[DFT-r2SCAN] LaNb4O6 (space group P4/mmm, No. 123): shear modulus μ = 115 GPa, modulus of elasticity = 293 GPa